PBEsol gives TiV3In2C2 (space group P3m1) a lowest Γ-point phonon frequency excluding acoustic modes (imaginary reported as negative) of 68.61 cm⁻¹, a phonon-limited in-plane resistivity ρ$_{ab}$ at 300 K of 32.30 μΩ cm, a phonon-induced electrical resistivity in the c direction at 300 K of 49.76 μΩ cm, an electron-phonon coupling parameter of 0.201 and a 300 K electron mean free path of 7.562 nm. PBEsol predicts that Ca2Ag3Ga (space group Cm) has a lowest Γ-point phonon frequency excluding acoustic modes (imaginary reported as negative) of 65.65 cm⁻¹, an electron-phonon coupling parameter of 0.367 and a 300 K electron mean free path of 6.341 nm. LDA gives CdAlPSe (space group R3m, no. 160) a lowest Γ-point phonon frequency excluding acoustic modes (imaginary reported as negative) of 62.33 cm⁻¹. r²SCAN predicts that Ba$_{2}$MgS$_{2}$Br$_{2}$ (space group I4/mmm, no. 139) (biaxially strained by +2% in the (100) plane) has a lowest Γ-point phonon frequency excluding acoustic modes (imaginary reported as negative) of 48.06 cm⁻¹, a one-third of the trace of the high-frequency dielectric tensor of 3.897 and a long-wavelength refractive index n$_{∞}$ averaged over polarisation directions of 1.974. r²SCAN gives TaVSiC3 (space group P3m1) a lowest Γ-point phonon frequency excluding acoustic modes (imaginary reported as negative) of 98.16 cm⁻¹. MACE-MPA-0 (machine-learned potential) predicts that η-Ti$_{3}$N$_{2}$ (space group R$\bar{3}$m, no. 166) (at 20 GPa) has a lowest Γ-point phonon frequency excluding acoustic modes (imaginary reported as negative) of 182.9 cm⁻¹. PBEsol gives Mo$_{2}$CSi (space group Imm2, no. 44) a lowest Γ-point phonon frequency excluding acoustic modes (imaginary reported as negative) of 171.8 cm⁻¹. PBEsol predicts that Al2B3P4As (space group R3m) has a lowest Γ-point phonon frequency excluding acoustic modes (imaginary reported as negative) of 71.40 cm⁻¹. r²SCAN gives BaRaCaSeO$_{6}$ (space group F$\bar{4}$3m, no. 216) a lowest Γ-point phonon frequency excluding acoustic modes (imaginary reported as negative) of 108.4 cm⁻¹, a one-third of the trace of the high-frequency dielectric tensor of 3.896, a long-wavelength refractive index n$_{∞}$ averaged over polarisation directions of 1.974 and a signed birefringence (n$_{ε}$ − n$_{ω}$) of 0.000. r²SCAN gives Sr$_{2}$ZnTe$_{2}$F$_{2}$ (space group P$\bar{4}$m2, no. 115) a lowest Γ-point phonon frequency excluding acoustic modes (imaginary reported as negative) of 64.20 cm⁻¹. PET-MAD-S 1.6 (machine-learned potential) gives chalcopyrite silver thiogallate (space group I$\bar{4}$2d, no. 122) (+1.5% uniaxial deformation along [001], cell otherwise fixed) a lowest Γ-point phonon frequency excluding acoustic modes (imaginary reported as negative) of 42.33 cm⁻¹. r²SCAN predicts that AcBr$_{2}$I (space group Cmcm, no. 63) (+1% uniaxial deformation along [010]) has a lowest Γ-point phonon frequency excluding acoustic modes (imaginary reported as negative) of 39.94 cm⁻¹, a one-third of the trace of the high-frequency dielectric tensor of 4.247 and a long-wavelength refractive index n$_{∞}$ averaged over polarisation directions of 2.061. PBEsol predicts that InAsS$_{4}$ (space group I$\bar{4}$, no. 82) has a lowest Γ-point phonon frequency excluding acoustic modes (imaginary reported as negative) of 70.04 cm⁻¹, a one-third of the trace of the high-frequency dielectric tensor of 6.303, an average lattice thermal conductivity at 300 K of 1.548 W/(m·K), a κ$_{L}$ perpendicular to c at 300 K of 1.362 W/(m·K), a phonon thermal conductivity along the c-axis at 300 K of 1.920 W/(m·K) and an isotropic average of the lattice thermal conductivity tensor at 300 K in the absence of isotopic disorder of 1.552 W/(m·K). r²SCAN predicts that Y$_{3}$PdZn$_{2}$ (space group P$\bar{3}$m1, no. 164) has a lowest Γ-point phonon frequency excluding acoustic modes (imaginary reported as negative) of 57.92 cm⁻¹. r2SCAN+D3(BJ) gives BiNO2F6 (space group Cmmm) a lowest Γ-point phonon frequency excluding acoustic modes (imaginary reported as negative) of -36.88 cm⁻¹. r²SCAN gives C15 NbCo$_{2}$ (+3% uniaxial deformation along [111], cell otherwise fixed) a lowest Γ-point phonon frequency excluding acoustic modes (imaginary reported as negative) of -81.65 cm⁻¹. PET-OMat-S (machine-learned potential) predicts that Hf$_{2}$GaN (space group P6$_{3}$/mmc, no. 194) (+0.5% uniaxial deformation along [1$\bar{1}$00]) has a lowest Γ-point phonon frequency excluding acoustic modes (imaginary reported as negative) of 54.86 cm⁻¹. PBEsol predicts that KAlS$_{3}$ (space group Cmc2$_{1}$, no. 36) (in the unit cell of KTlS$_{3}$) has a lowest Γ-point phonon frequency excluding acoustic modes (imaginary reported as negative) of -150.8 cm⁻¹. PET-OMat-S (machine-learned potential) gives PdNiSn$_{2}$ (space group P4/mmm, no. 123) a lowest Γ-point phonon frequency excluding acoustic modes (imaginary reported as negative) of 54.94 cm⁻¹. PET-MAD-S 1.6 (machine-learned potential) predicts that Sr$_{3}$CaBr$_{8}$ (space group I4/mmm, no. 139) (+3% uniaxial deformation along [001], cell otherwise fixed) has a lowest Γ-point phonon frequency excluding acoustic modes (imaginary reported as negative) of -27.71 cm⁻¹. GFN1-xTB (tight binding) gives CuPt-type InAlP$_{2}$ (biaxially strained by -2% in the (0001) plane) a lowest Γ-point phonon frequency excluding acoustic modes (imaginary reported as negative) of 48.15 cm⁻¹. PBEsol gives NaSbSe$_{2}$ (space group R$\bar{3}$m, no. 166) a lowest Γ-point phonon frequency excluding acoustic modes (imaginary reported as negative) of 76.13 cm⁻¹. SevenNet-0 (machine-learned potential) gives Ba$_{3}$CoN$_{2}$O (space group P4/mmm, no. 123) a lowest Γ-point phonon frequency excluding acoustic modes (imaginary reported as negative) of -92.85 cm⁻¹. PBEsol gives MgYScIn (space group F$\bar{4}$3m, no. 216) a lowest Γ-point phonon frequency excluding acoustic modes (imaginary reported as negative) of 140.2 cm⁻¹, an electron-phonon coupling parameter of 0.184 and a 300 K electron mean free path of 6.644 nm.